| formula | case | functional | remark | potential energy (relative to the slab at rest and the projectile far away) [eV] |
|---|---|---|---|---|
| bare (110) face of W | one impact of a neutral 50 eV Ar atom, angle to normal: 30°, impact parameters: 1.73 Å and 0.96 Å (two top-layer W atoms), slab temperature: 0 K, time: at max. force on projectile | r²SCAN+rVV10 on r²SCAN geometries | not checked against measurements; one trajectory, not a mean | 33.08 |
| unsupported ML h-BN | one impact of a neutral 25 eV H atom, incident along the normal, aimed at a point 0.1 Å from the highest B atom, on a line that passes 0.10 Å from B at the top and 1.38 Å from N at the top, slab at 0 K, at the moment of the greatest force on the projectile | PBEsol on r²SCAN geometries | not checked against measurements; one trajectory, not a mean | 22.48 |
| Cl-saturated (2×1) dimer surface of Si(100), one Cl per dimer atom, after 6.8 nm⁻² of Cl→F exchange | one impact of a neutral 25 eV Ar atom, θ = 0°, impact point 0.1 Å from the uppermost Si atom, impact parameter 0.59 Å to an F at +1.5 Å and 0.10 Å to an Si at 0 Å relative to the top, Ts = 0 K, at the instant of maximum projectile force | PBEsol on r²SCAN geometries | not checked against measurements; one trajectory, not a mean | 8.01 |
| monolayer WS2 | one impact of a neutral 25 eV Ar atom, normal incidence, impact line 0.49 Å from a top S atom and 1.42 Å from a W atom 1.6 Å below the top, slab at 0 K, at peak force on the projectile | r²SCAN+rVV10 on r²SCAN geometries | not checked against measurements; one trajectory, not a mean | 11.80 |
| monolayer of WSe2 | one impact of a neutral 5 eV H atom, incident along the normal, on a line that passes 0.51 Å from Se at the top and 1.48 Å from W 1.7 Å below the top, slab at 0 K, at the moment of the greatest force on the projectile | RPBE on r²SCAN geometries | not checked against measurements; one trajectory, not a mean | 3.90 |
| bare MgO(100) slab | one impact of a neutral 5 eV H atom, incident along the normal, on a line that passes 1.09 Å from O at the top and 1.11 Å from Mg at the top, slab at 0 K, at the moment of the greatest force on the projectile | PBEsol on r²SCAN geometries | not checked against measurements; one trajectory, not a mean | 3.00 |
| monolayer MoS2 | one impact of a neutral 25 eV Ar atom, normal incidence, aimed 0.1 Å from the highest atom (S), path passing 0.10 Å from S at the top and 1.73 Å from Mo 1.6 Å below the top, slab at 0 K, at peak force on the projectile | PBEsol on r²SCAN geometries | not checked against measurements; one trajectory, not a mean | 11.78 |
| hydroxylated monoclinic HfO2(001), with 7.6 bridging OH per nm², after adding 7.6 HF per nm² | one impact of a neutral 25 eV Ar atom, incident along the normal, aimed at a point 0.1 Å from the highest Hf atom, on a line that passes 0.70 Å from F at the top and 1.99 Å from H at the top, slab at 0 K, at the moment of the greatest force on the projectile | PBEsol on r²SCAN geometries | not checked against measurements; one trajectory, not a mean | 7.07 |
| a-SiO2 surface with 4.1 Si-CH3 moieties per nm² | one impact of a neutral 25 eV Xe atom, incident along the normal, aimed at a point 0.1 Å from the highest Si atom, on a line that passes 1.28 Å from H 1.7 Å above the top and 1.40 Å from C 0.8 Å above the top, slab at 0 K, at the moment of the greatest force on the projectile | DFT-r2SCAN | not checked against measurements; one trajectory, not a mean; a learned potential made the glass | 10.35 |